Simulation summary

Calculations on TDMASn adsorption on bare Al(111) (molecularly adsorbed at 0.91 per nm²) with r²SCAN+rVV10 (remark: partly dissociated, with a bond stretched by over 18%; at best metastable, as a reacted form is lower in r2SCAN+rVV10) yield an adsorption-induced work function change of -0.48 eV.